Computed values

interstitial H near the interface of amorphous Al2O3 on β-Ga2O3(-201), 1.1 Å from interface 2 in a-Al2O3, bonded to 1 O for q = +1 and to 1 Ga for q = -1
functional: HSE06 hybrid DFT
remark: one site in one model; one charge is only metastable; the H stays a proton, with its electrons on the stack's own atoms; this method missed its lab check; includes rebonding
vertical level above valence band of β-Ga2O3 (charge 0 to +1): 2.69 eV
relaxation energy after the vertical transition (charge 0 to +1): 2.61 eV
mass-weighted displacement ΔQ between the charge states (+1/0): 6.9 amu^½ Å